Calculated properties

C4H6 (C2/m) / PBEsol+D3(BJ) / electron band mass: 0.68 m₀
AlCo2Cu (P4/mmm) / mBEEF (remark: doubtful) / ΔEf: -0.20 eV per atom
C4H5BrN2O (P-1) / HSE06+D3 / calculated bandgap: 5.19 eV
SnSi5C6 (R3), -3% uniaxial strain along [0001], other dimensions held / PBEsol / hole eff. mass (directional harmonic avg.): 0.738 m₀ / total energy per atom referenced to zero strain: 16.01 meV atom⁻¹ / σ_uniaxial (tensile > 0): -15.48 GPa
AlPd3 (I4/mmm) / LDA (remark: doubtful: it includes the strain energy of another functional's geometry) / ΔE relative to Pm-3m: 6.78 meV atom⁻¹
As3B2In2N (Amm2) / HSEsol / volume: 17.2 Å³/atom
Al2Co2FeHfIr2 (P-4m2) / SOGGA / total magnetic moment per atom: 0.70 μB/atom
Co4CuSc3 (R-3m) / SevenNet-0 (machine-learned potential) / volume: 14.2 Å³/atom